Simulation summary

- NiAuSn2 (P-3m1): DFT-r2SCAN bulk elastic modulus 110 GPa
- Ru7RhGe12 (P-4): DFT-r2SCAN cell volume per atom 15 Å³ per atom
- cubic perovskite CsCdF3 (Pm-3m): r²SCAN+rVV10 heat of formation -2.8 eV per atom
- K2TaVN4(102) surface (Pbca): DFT-r2SCAN surface energy γ 1.4 J/m2
- Cs2InGaO4 (I-4): DFT-HSE06 heat of formation -1.7 eV per atom
- Zr2NiGe2PS(001) surface (P4/nmm): the study of adsorption in HSE06+D4 (starting from r²SCAN's structures) energy of adsorption of hydrogen from D4-corrected HSE06 0.79 eV, E_ads of CO (HSE06+D4) -0.60 eV, HSE06+D4 adsorption energy difference ΔE_H* − ΔE_CO* 1.39 eV
- Nb2MnFeSi2 (Pmc21): DFT-r2SCAN net magnetization 0.0 μ_B/atom
- NiCuAl2 (Fm-3m), point defect H_{i}: DFT-r2SCAN binding energy for single-H insertion -1.13 eV, relaxation volume of one H interstitial 3.3 Å3
- Y2FeIr5B2(111) surface (P4/mbm): DFT-r2SCAN surface energy γ 2.1 J/m2
- MgZr2TiN4 (R-3m): MS2 theoretical density 5.86 g cm⁻³, density of states at the Fermi level 0.24 per eV per atom
- Ra2Zr6N9 (P-31m), (0001) surface: DFT-r2SCAN workfunction 2.6 eV
- CsRh10Al8Te2 (I4/mmm): DFT-r2SCAN heat of formation -1.0 eV per atom
- TlYS2 (R-3m): r²SCAN+rVV10 theoretical density 5.76 g cm⁻³, formation energy with respect to competing phases -38 meV per atom, energy of cohesion 4.95 eV per atom
- Nb3W2Si3C (P4/mmm): r²SCAN+rVV10 theoretical density 9.56 g cm⁻³, formation energy with respect to competing phases 420 meV per atom, energy of cohesion 6.71 eV per atom, density of states at the Fermi level 0.43 per eV per atom
- TiSn3O8 (Pmm2): G0W0 with spin-orbit coupling calculated bandgap energy 3.9 eV
- cubic Cs2AgBiCl6(100) surface: DFT-r2SCAN surface energy γ 0.2 J/m2
- Ca4Bi4WO13 (P4/m): DFT-HSE06 calculated bandgap energy 2.6 eV
- ordered Mg0.8Zn0.2O (C2/c): DFT-HSE06 calculated direct band gap 5.16 eV
- FeCo3B4 (Pm): DFT-r2SCAN theoretical density 7.46 g cm⁻³, formation energy with respect to competing phases 26 meV per atom, energy of cohesion 5.71 eV per atom, density of states at the Fermi level 0.27 per eV per atom
- Be2GaSi2N5(011) surface (C2221): DFT-r2SCAN surface energy γ 2.5 J/m2
- CaY4W2O12 (C2/m): DFT-r2SCAN cell volume per atom 13 Å³ per atom
- K5NbO5(010) surface (C2/c): DFT-r2SCAN (remark: on (010), next to K and O) H2 dissociated-state energy with the fragments next to each other (r2SCAN meta-GGA) -1.13 eV
- Rb2Sr2Nb3O10 (I4/mmm): RPA on RPBE's orbitals, for r²SCAN+rVV10's lowest face E_surf (RPA) 0.20 J/m2
- Ti2RuPd2 (I4/mmm): DFT-r2SCAN heat of formation -0.7 eV per atom
- Ta2Co2GeSi (P21/m), (20-1) surface, no spin: DFT-r2SCAN surface energy γ 2.8 J/m2
- La3Tm2Ru2(11-1) surface (C2/c): DFT-r2SCAN surface energy γ 0.9 J/m2
- BaV10O15(210) surface (Cmce): r²SCAN+U energy of adsorption Ead of H bound to an anion -0.06 eV
- Zn3Ti2Se3S4 (P-3): DFT-HSE06 calculated direct band gap 0.97 eV, calculated electronic band gap Eg with SOC included 0.84 eV
- NiHfS2 (P21/m): DFT-r2SCAN theoretical density 7.41 g cm⁻³, energy of cohesion 5.52 eV per atom
- BaBeSiO2F4 (P-1), point defect V_{F}: the study of a defect in DD-RSH-CAM (with r²SCAN's lattice and size correction) EC − ED of the anion vacancy (DD-RSH-CAM) 0.61 eV, acceptor charge transition level (CTL) of the defect above EV in DD-RSH-CAM 10.74 eV, depth of the deepest CTL from the closest band edge (DD-RSH-CAM functional) 0.61 eV
- Ni13Pd4PtIn6N4 (Pmm2), neutral point defect V_{N}: DFT-r2SCAN vacancy-induced change in total magnetic moment 0.00 μ_B
- Y5Si3(0001) surface (P63/mcm): DFT-r2SCAN surface energy γ 1.2 J/m2